DFT results

When alpha-lanthanum metaborate is calculated with r²SCAN+rVV10, the density ρ is 4.25 g/cm^3, the energy relative to competing phases is 20 meV per atom and the cohesion energy is 7.04 eV per atom. When it is measured, the density is 4.219 g/cm³ (single crystal, calculated from X-ray cell).

When tetragonal PbHgF₃ in I4/mmm, no. 139 is calculated with HSE, the calculated Eg is 2.96 eV.

When RbNa2AuO2 in Pnnm is calculated with r²SCAN, the formation enthalpy is -1.19 eV per atom.

When hexagonal CeNiIrH₂ in P6₃/mmc, no. 194 is calculated with r²SCAN (remark: the magnetic order is undecided), the maximum local magnetic moment is 0.89 Bohr magnetons, the magnetization is 0.17 T, the absolute spin polarisation at the Fermi level is 79 % and the energy of the lowest non-ferromagnetic order relative to the ferromagnetic state is 4 meV per magnetic atom.

When triclinic Li₅Mn₄O₁₀ in P1, no. 1 is calculated with r²SCAN+U (remark: the magnetic order is undecided), the maximum local magnetic moment is 3.29 Bohr magnetons, the magnetization is 0.91 T and the energy of the lowest non-ferromagnetic order relative to the ferromagnetic state is 0.0 meV per magnetic atom.

We ran GGA-PBE on hexagonal LaIrIn in P6̄2m, no. 189 and found that its volume is 23.6 A^3/atom.

We ran r²SCAN on tetragonal Li₂Ca₃Si₂B₁₂ in I4/mmm, no. 139 and found that its density ρ is 2.23 g/cm^3, its energy relative to competing phases is 37 meV per atom, its cohesion energy is 5.32 eV per atom and its DOS at EF is 0.16 per eV per atom.

We ran r²SCAN+rVV10 on AgHgBr3 in Cm and found that its volume is 28.7 A^3/atom.

When CsRuF3 in P4/mmm is calculated with r²SCAN, the magnetic moment is 0.00 μ_B/atom.

We ran r²SCAN on Eu4B2O9 in P-1 and found that its volume is 13.3 A^3/atom.

When tetragonal Sr₂Rh₃CuP₄ in P4̄m2, no. 115 is calculated with r²SCAN, the compression modulus is 83 GPa.

We ran GGA-PBE on orthorhombic UIrSi in Pnma, no. 62 and found that its density ρ is 14.93 g/cm^3, its energy relative to competing phases is -21 meV per atom, its cohesion energy is 6.76 eV per atom and its DOS at EF is 1.07 per eV per atom.

We ran r²SCAN+rVV10 on monoclinic PaCI₃ in C2/m, no. 12 and found that its calculated Eg is 0.00 eV.

We ran r²SCAN on monoclinic Ba₂FeSnO₆ in Cm, no. 8 and found that its volume is 14.1 A^3/atom.

When TlMn7O12 in Im-3 is calculated with r²SCAN, the formation enthalpy is -1.91 eV per atom.

When KEuPSe4 in P21/m is calculated with r²SCAN+rVV10 (remark: the magnetic order is undecided), the magnetic moment is 1.00 μ_B/atom.

When orthorhombic AgSiAsTe in I2₁2₁2₁, no. 24 is calculated with r²SCAN+rVV10, the compression modulus is 62 GPa.

When monoclinic CuRhTeSe₃ in P2₁, no. 4 is calculated with r²SCAN, the density ρ is 7.32 g/cm^3, the energy relative to competing phases is 14 meV per atom, the cohesion energy is 3.52 eV per atom and the DOS at EF is 0.26 per eV per atom.

When Li2AlGe in F-43m is calculated with GGA-PBE, the magnetic moment is 0.00 μ_B/atom.

When orthorhombic sodium nickel fluoride in Cmcm, no. 63 is calculated with GGA-PBE, the magnetic moment is 0.00 μ_B/atom. Experimentally, NaNiF3 (phase not stated) has a saturation moment per atom of 0.0118 μB (in a saturating field, 77 K, weak ferromagnetic moment of canted antiferromagnet).

We ran r²SCAN on rhombohedral Ca₂YNbO₆ in R3, no. 146 and found that its clamped-ion permittivity ε∞ computed with the r2SCAN functional is 3.90.

We ran r²SCAN on orthorhombic yttrium orthoaluminate in Pmc2₁, no. 26 and found that its calculated minimum direct band gap is 4.16 eV.

When tetragonal CsTl₄F₅ in I4, no. 79 is calculated with HSE, the calculated minimum direct band gap is 4.07 eV.

We ran r²SCAN on monoclinic Li₃Al₂H₈(BH₄) in C2, no. 5 and found that its formation enthalpy is -0.23 eV per atom.